Calculated properties

crystal, symmetry, theory, average volume per atom [Å³/atom]
Co8As3P, Pm, DFT (PBEsol), 11